Calculated properties

With r2SCAN, we obtain for RbSnCl3 [R3m] an enthalpy of formation of -1.57 eV atom⁻¹.
With r2SCAN, we obtain for GdMgPt2 [Fm-3m, No. 225] an enthalpy of formation of -1.00 eV atom⁻¹.
Calculations on Li3VTe2O9 [P-1] with r2SCAN+U yield an enthalpy of formation of -1.80 eV atom⁻¹.
With r2SCANh, we obtain for Li7N2Cl [R-3m, No. 166] an enthalpy of formation of -0.78 eV atom⁻¹.
Calculations on Sr2AgSb [Fm-3m, No. 225] with r2SCAN+rVV10 yield an enthalpy of formation of -0.80 eV atom⁻¹.
Calculations on NaNi5O6 [C2/m, No. 12] with r2SCAN yield an enthalpy of formation of -1.22 eV atom⁻¹.
With r2SCAN+rVV10, we obtain for CaPdF6 [R-3, No. 148] an enthalpy of formation of -2.55 eV atom⁻¹.
With PBE, we obtain for PbGeTe2 [R3m, No. 160] an enthalpy of formation of -0.22 eV atom⁻¹.
With r2SCAN, we obtain for Cu2ZnTcO6 [P-1, No. 2] an enthalpy of formation of -1.17 eV atom⁻¹.
With r2SCAN+rVV10, we obtain for Zr2(CN2)N2 [P-3m1, No. 164] an enthalpy of formation of -1.33 eV atom⁻¹.
With PBE, we obtain for HfRhSn [P-62c, No. 190] an enthalpy of formation of -0.71 eV atom⁻¹.
With r2SCAN, we obtain for ScFeRhGe [F-43m, No. 216] (no spin) an enthalpy of formation of -0.48 eV atom⁻¹.
With r2SCAN+U, we obtain for GdFeF6 [R-3, No. 148] an enthalpy of formation of -3.46 eV atom⁻¹.
With r2SCAN, we obtain for ThTc2O6 [P-31m] an enthalpy of formation of -2.45 eV atom⁻¹.
Calculations on stannite Cu2HgGeS4 with PBE yield an enthalpy of formation of -0.30 eV atom⁻¹.
With r2SCAN, we obtain for NaBS2 [R-3c, No. 167] an enthalpy of formation of -0.91 eV atom⁻¹.
With r2SCAN, we obtain for Ti5As6 [P-31m, No. 162] an enthalpy of formation of -0.92 eV atom⁻¹.
With r2SCAN, we obtain for NaAuO [I4/mmm, No. 139] an enthalpy of formation of -0.94 eV atom⁻¹.
With PBEsol, we obtain for ZrNi4Sn [F-43m] an enthalpy of formation of -0.42 eV atom⁻¹.
Calculations on GaNb4Se8 [F-43m, No. 216] with PBE yield an enthalpy of formation of -0.82 eV atom⁻¹.
With r2SCAN+U, we obtain for Fe3VO6 [C2/m, No. 12] an enthalpy of formation of -1.87 eV atom⁻¹.
With r2SCAN+rVV10, we obtain for C5H5NBrCl [P21/m, No. 11] an enthalpy of formation of -0.14 eV atom⁻¹.
With r2SCAN, we obtain for BiZnF6 [R-3, No. 148] an enthalpy of formation of -2.32 eV atom⁻¹.
In the lab, SrSeO3 (phase not stated) shows a formation enthalpy of -2.172 eV/atom (298 K). With PBE, we obtain for SrSeO3 [Pnma, No. 62] an enthalpy of formation of -1.89 eV atom⁻¹.
Calculations on LiMgF3 [Pna21, No. 33] with r2SCAN yield an enthalpy of formation of -3.53 eV atom⁻¹.
Calculations on NaRhF6 [R-3, No. 148] with r2SCAN yield an enthalpy of formation of -2.00 eV atom⁻¹.
With r2SCAN+rVV10, we obtain for Cs3NiO2 [Pnnm, No. 58] an enthalpy of formation of -1.16 eV atom⁻¹.
Calculations on Ce3Si [Pm-3m, No. 221] with r2SCAN yield an enthalpy of formation of -0.41 eV atom⁻¹.
With r2SCAN, we obtain for BiPtSe [P213, No. 198] an enthalpy of formation of -0.39 eV atom⁻¹.
Calculations on Sr3Cr10O16 [Pmm2, No. 25] with r2SCAN+U yield an enthalpy of formation of -2.44 eV atom⁻¹.
Calculations on ordered K0.25Na0.75Cl [Pm-3m, No. 221] with r2SCAN0 yield an enthalpy of formation of -2.11 eV atom⁻¹.
Calculations on ScTaFe4 [P-3m1, No. 164] with PBE yield an enthalpy of formation of -0.23 eV atom⁻¹.